DFT results

formula	symmetry	case	method	remark	result
TiS3	P21/m	-	r²SCAN+rVV10	-	interlayer distance in the bulk crystal 8.74 Å; shortest interlayer contact distance d$_{min}$ 3.62 Å
CuAu-I ordered As$_2$GaIn	P$\bar{4}$m2	arsenic-site vacancy	HSE	-	transition level ε(+1/0) measured from the VBM 0.70 eV; transition level ε(+1/0) measured down from the CBM 0.00 eV
tetragonal InMg$_2$Pd	P4/mmm	(001) face, In-terminated, with Mg beneath	r²SCAN	-	work function φ 4.2 eV
tetragonal Ga$_2$O$_6$Sr$_3$	I4/mmm	gallium-on-strontium antisite, Wyck. 2a, frac. coords. 0 0 0, most defect-favoring growth limit	r²SCAN with HSE06 band edges	-	formation energy with the Fermi level at midgap 1.02 eV
triclinic Ag$_2$BiF$_8$Sr	P$\bar{1}$	(012) face, F-terminated, with F, F and F beneath	r²SCAN	-	isotropic surface stress f (tensile positive) 0.3 N/m
Na2Cr2O7	P-1	(011) surface, ending in O over O and 2 O, from the bulk band edges	r²SCAN	-	ionisation energy 8.0 eV
tetragonal Cu$_2$GeMgSe$_4$	I$\bar{4}$2m	(101) face, Se-terminated, with Ge beneath and, on the other side, Cu-terminated, with Se beneath	r²SCAN	-	averaged surface energy E$_{surf}$ 0.60 J/m²; mean tensile surface stress τ (in-plane average) 0.4 N/m
triclinic Cl$_9$InLiNb$_3$	P$\bar{1}$	(100) face, Li-terminated, with In beneath	r²SCAN	-	surface relaxation Δz of the outer Li atoms (relative to the slab center, outward positive) -0.68 Å
monoclinic Cl$_6$GdIr	C2	-	r²SCAN+rVV10	-	single-layer electron affinity 4.28 eV; single-layer total magnetization 7 μB per formula unit; vertical distance between the top and bottom atoms of a layer 2.87 Å; interlayer distance in the bulk crystal 5.89 Å; shortest interlayer contact distance d$_{min}$ 3.54 Å
cubic O$_4$SrY$_2$	Fd$\bar{3}$m	oxygen-site vacancy	r²SCAN with HSE06 band edges	further charges may be stable	PL FWHM (300 K, electron capture, initial charge +2) 0.55 eV
bixbyite In$_2$O$_3$	-	germanium-on-indium substitution neighboring a nitrogen-on-oxygen substitution	r²SCAN	-	transition level ε(+3/0) measured from the VBM 0.75 eV
In3SbTe2	Immm	(011) surface, ending in Te over In and Sb and, on the other side, ending in In over Te, In and Sb	r²SCAN+rVV10	-	averaged surface energy E$_{surf}$ 0.54 J/m²; mean tensile surface stress τ (in-plane average) 0.8 N/m
monoclinic Ca$_4$N$_4$Si	P2$_1$/c	(10$\bar{1}$) face, Si-terminated, with N beneath	r²SCAN	-	surface relaxation Δz of the outer Si atoms (relative to the slab center, outward positive) -0.47 Å
orthorhombic NbNiTe$_5$	Cmcm	-	r²SCAN+rVV10	-	cell volume per atom 27 A^3/atom
4H-CSi	-	diffusion of interstitial tin, q=0	r²SCAN	r2SCAN's barrier changed by +0.55 eV from the smaller supercell to the larger, so it may not be converged in the cell's size	energy barrier for migration within the (0 0 1) plane 2.79 eV; upper-bound estimate of the three-dimensional migration energy barrier 3.07 eV
monoclinic Mg$_4$Se$_6$Sn	Cc	promethium-on-magnesium substitution, Wyckoff position 4a (0.13, 0.1, 0.79)	r²SCAN+rVV10 with HSE06 band edges	-	number of unpaired non-4f electrons (q = +1) 0.00; number of unpaired non-4f electrons (q = 0) 1; number of unpaired non-4f electrons (q = -1) 0.00